Compound; Symmetry; Theory; Result
Na3Sc2PuTe6; C2/m; r2SCAN+rVV10; "mean Na Bader volume 10.0 Å^3; mean Sc Bader volume 12.1 Å^3; mean Pu Bader volume 22.8 Å^3; mean Te Bader volume 46.7 Å^3"
C₁₄H₈AuFeN₇; C2/m, No. 12; r2SCAN+rVV10; "mean Fe Bader volume 8.2 Å^3; mean Au Bader volume 31.8 Å^3; mean C Bader volume 10.3 Å^3; mean N Bader volume 14.1 Å^3; mean H Bader volume 6.5 Å^3"
Ag2 As1 Ba1 Sn1; I4mm, No. 107; r2SCAN+rVV10; "mean Ba Bader volume 26.8 Å^3; mean Ag Bader volume 22.2 Å^3; mean Sn Bader volume 26.1 Å^3; mean As Bader volume 26.6 Å^3"
NiAs-type PtBi; P6₃/mmc, No. 194; DFT (r2SCAN); "mean Pt Bader volume 22.5 Å^3; mean Bi Bader volume 23.6 Å^3"
Au6 Cu5 Ni1; Immm, No. 71; DFT (r2SCAN); "mean Ni Bader volume 11.0 Å^3; mean Cu Bader volume 10.9 Å^3; mean Au Bader volume 17.9 Å^3"
Bi2 Pb5 S6 Se2; P3̄m1, No. 164; r2SCAN+rVV10; "mean Pb Bader volume 24.2 Å^3; mean Bi Bader volume 23.9 Å^3; mean Se Bader volume 33.6 Å^3; mean S Bader volume 27.7 Å^3"
Nd4 O4 Se3; Amm2, No. 38; DFT (r2SCAN); "mean Nd Bader volume 17.8 Å^3; mean O Bader volume 14.4 Å^3; mean Se Bader volume 30.8 Å^3"
Mg6ZnIn12; R-3; DFT (r2SCAN); "mean Mg Bader volume 8.1 Å^3; mean Zn Bader volume 25.8 Å^3; mean In Bader volume 31.7 Å^3"
Ag1 Se3; I4/mmm, No. 139; DFT (r2SCAN); "mean Ag Bader volume 18.2 Å^3; mean Se Bader volume 22.2 Å^3"
Ce1 Na2 S4 Y1; P2/m, No. 10; DFT (r2SCAN); "mean Na Bader volume 9.5 Å^3; mean Ce Bader volume 20.0 Å^3; mean Y Bader volume 14.6 Å^3; mean S Bader volume 34.1 Å^3"
F6 Ga1 Li3; Pna2₁, No. 33; DFT (r2SCAN); "mean Li Bader volume 2.9 Å^3; mean Ga Bader volume 6.4 Å^3; mean F Bader volume 13.8 Å^3"
MnPd15Zn4; P4/mmm; DFT (r2SCAN); "mean Mn Bader volume 10.7 Å^3; mean Pd Bader volume 15.7 Å^3; mean Zn Bader volume 11.2 Å^3"
Ag1 Bi1 In4; C2/m, No. 12; DFT (r2SCAN); "mean Ag Bader volume 20.6 Å^3; mean In Bader volume 25.8 Å^3; mean Bi Bader volume 35.1 Å^3"
Co1 P1 Te1 Zr2; P6₃/mmc, No. 194; DFT (r2SCAN); "mean Zr Bader volume 14.7 Å^3; mean Co Bader volume 13.4 Å^3; mean P Bader volume 18.3 Å^3; mean Te Bader volume 32.4 Å^3"
Mg4 Ru1; I4/m, No. 87; DFT (r2SCAN); "mean Mg Bader volume 8.7 Å^3; mean Ru Bader volume 58.8 Å^3"
La3PtGe3; C2/m; DFT (r2SCAN); "mean La Bader volume 24.1 Å^3; mean Pt Bader volume 26.9 Å^3; mean Ge Bader volume 26.0 Å^3"
Ag3 O1; P3̄1m, No. 162; DFT (r2SCAN); "mean Ag Bader volume 16.8 Å^3; mean O Bader volume 10.6 Å^3"
Ag1 Ca3 In12; P4/mmm, No. 123; DFT (r2SCAN); "mean Ca Bader volume 14.6 Å^3; mean Ag Bader volume 21.9 Å^3; mean In Bader volume 28.0 Å^3"
Co3 Rh3 W2; Pm, No. 6; DFT (r2SCAN); "mean W Bader volume 13.4 Å^3; mean Co Bader volume 10.8 Å^3; mean Rh Bader volume 14.9 Å^3"
Co1 Ge2 La1 Rh1; I4̄m2, No. 119; DFT (r2SCAN); "mean La Bader volume 21.1 Å^3; mean Co Bader volume 14.2 Å^3; mean Rh Bader volume 19.3 Å^3; mean Ge Bader volume 18.2 Å^3"
Cr1 Rh1 V2; P4/mmm, No. 123; DFT (r2SCAN); "mean V Bader volume 10.6 Å^3; mean Cr Bader volume 13.3 Å^3; mean Rh Bader volume 18.2 Å^3"
Al6 Cu6 Sr1; Immm, No. 71; DFT (r2SCAN); "mean Sr Bader volume 16.6 Å^3; mean Cu Bader volume 16.7 Å^3; mean Al Bader volume 12.7 Å^3"
Ba2 Ca3 Rh2; C2/m, No. 12; DFT (r2SCAN); "mean Ba Bader volume 35.5 Å^3; mean Ca Bader volume 22.3 Å^3; mean Rh Bader volume 45.0 Å^3"
B3 Ba3 F5 O9 Sr4; P6₃mc, No. 186; DFT (r2SCAN); "mean Ba Bader volume 24.5 Å^3; mean Sr Bader volume 15.5 Å^3; mean B Bader volume 1.6 Å^3; mean O Bader volume 15.1 Å^3; mean F Bader volume 15.1 Å^3"